First-principles data

Nb (Im3̄m), pair of substitutional tantalum (replacing niobium) and interstitial oxygen atoms, 108-site supercell, 2.24 Å apart, sharing 4 host neighbours, O beside 5 Nb; r2SCAN; shortest O-Nb interatomic distance: 2.06 Å